Fe10B4GaGe (I422) / MACE-MPA-0 (machine-learned potential) / Hill-averaged shear modulus G_H 101.5 GPa / Young's modulus (Voigt–Reuss–Hill average) 258.6 GPa / maximum zone-centre phonon frequency ω_max of the modelled cell 559.6 cm⁻¹ / alloy formation enthalpy from the I4/mcm parent compounds Fe₅B₂Ga and Fe₅B₂Ge -1.828 meV/atom / ν (Hill average) 0.275 / speed of sound (longitudinal, polycrystalline) 6.537 km s⁻¹
Ti₂CoAl₃ (P6₃/mmc, hexagonal) / HSE06 (remark: doubtful) / Hill-averaged shear modulus G_H 94.73 GPa / Young's modulus (Voigt–Reuss–Hill average) 225.5 GPa / stiffness matrix element C11 249.2 GPa / stiffness matrix element C12 68.90 GPa / stiffness matrix element C13 49.51 GPa / stiffness matrix element C33 257.9 GPa
Sc₂Co₂Si (C2/c, monoclinic) / MACE-MPA-0 (machine-learned potential) / Hill-averaged shear modulus G_H 46.55 GPa / Young's modulus (Voigt–Reuss–Hill average) 123.0 GPa / ν (Hill average) 0.321 / speed of sound (longitudinal, polycrystalline) 5.835 km s⁻¹ / polycrystalline transverse sound velocity 2.996 km s⁻¹ / Debye temperature derived from elastic moduli 404.1 K
InAl2GaP3As (Pm) / HSE06 / Hill-averaged shear modulus G_H 45.15 GPa / Young's modulus (Voigt–Reuss–Hill average) 113.8 GPa / alloy formation enthalpy from the Pm parent compounds InGa₃P₃As and InAl₃P₃As -1.983 meV/atom / ν (Hill average) 0.260 / Vickers hardness predicted by an empirical model 6.818 GPa / speed of sound (longitudinal, polycrystalline) 6.061 km s⁻¹
FeCoPt₄Ni₂ (I4/mmm, tetragonal) / EAM (force field) / Hill-averaged shear modulus G_H 57.21 GPa / Young's modulus (Voigt–Reuss–Hill average) 157.8 GPa / stiffness matrix element C11 282.4 GPa / stiffness matrix element C12 189.4 GPa / stiffness matrix element C13 199.9 GPa / stiffness matrix element C33 230.5 GPa
ScHfZr6 (Amm2) / MACE-MPA-0 (machine-learned potential) / Hill-averaged shear modulus G_H 41.01 GPa / Young's modulus (Voigt–Reuss–Hill average) 107.1 GPa / ν (Hill average) 0.306 / speed of sound (longitudinal, polycrystalline) 4.615 km s⁻¹ / polycrystalline transverse sound velocity 2.440 km s⁻¹ / Debye temperature derived from elastic moduli 284.6 K
Cs₃KAu₄ (Im3̄m, cubic) / PET-OMAD-S+D3(BJ) (machine-learned potential) / Hill-averaged shear modulus G_H 10.72 GPa / Young's modulus (Voigt–Reuss–Hill average) 27.42 GPa / maximum zone-centre phonon frequency ω_max of the modelled cell 105.8 cm⁻¹ / alloy formation enthalpy from the Pm3̄m parent compounds CsAu and KAu 13.41 meV/atom / ν (Hill average) 0.279 / speed of sound (longitudinal, polycrystalline) 2.069 km s⁻¹
InGaSe₂Te₂ (P1, triclinic) / PET-MAD-S 1.6+D3(BJ) (machine-learned potential) / Hill-averaged shear modulus G_H 15.40 GPa / Young's modulus (Voigt–Reuss–Hill average) 39.67 GPa / maximum zone-centre phonon frequency ω_max of the modelled cell 244.7 cm⁻¹ / ν (Hill average) 0.288 / speed of sound (longitudinal, polycrystalline) 3.005 km s⁻¹ / polycrystalline transverse sound velocity 1.639 km s⁻¹